Calculated properties

Q: What does rSCAN give for BeSiAs2 (space group Pmn21)?
A: The mean atomic volume is 19.0 Å³ per atom.

Q: What does HSE06 hybrid DFT give for a neutral selenium antisite on the tellurium site in rhombohedral Pb4SSe2Te (space group R3m, No. 160) (32-site supercell) (remark: doubtful: the cells may differ in a second way, such as a distortion that only some of them made, so their differences needn't come from the stated change)?
A: The theoretical largest gap near EF is 0.802 eV and the theoretical HOMO-LUMO gap is 0.802 eV.